r2SCAN+rVV10 run on CeBr₂Cl₆ in C2/c finished: stiffness matrix element C44 = 2.2 GPa, stiffness matrix element C55 = 1.4 GPa, stiffness matrix element C66 = 0.1 GPa, stiffness matrix element C15 = 2.0 GPa, stiffness matrix element C25 = 0.0 GPa, stiffness matrix element C35 = -1.9 GPa
r2SCAN run on Ta2MnCo in Fm-3m finished: unscreened free-carrier plasma energy ħω_p = 3.90 eV, lowest plasmon frequency = 20.77 eV, absorptance averaged over the solar spectrum in the opaque limit = 46 %, luminous transmittance of a 10 nm thick film = 17 %, mean imaginary part of the interband dielectric function from 800 to 2500 nm = 30